{"compound": "BAs", "space_group": "F-43m, cubic", "system": "coherent twin boundary on (111), a rotation twin, under 2% tensile biaxial strain in the plane, repeated every 36 Å", "method": "HSE06 on r2SCAN geometries", "remark": "not checked against measurements", "computed band gap without the fault [eV]": 1.750}
{"compound": "amorphous SiO2 with a methylated surface, used as a model of SiOCH, having 2.8 Si-CH3 and 1.4 OH per square nanometer", "system": "reaction O-H* + Ru(C6H6)(chd) → O-Ru(C6H6)(chd·H)* (Ru(C6H6)(chd) = (benzene)(1,3-cyclohexadiene)ruthenium), 1.45 nm² cell", "method": "HSE06-D3(BJ)//r2SCAN+rVV10", "remark": "not checked against measurements; one patch of a glass that a learned potential made; the slab may have a lower form", "reaction energy (from the separated reactants to the adsorbed products) [eV]": -0.70}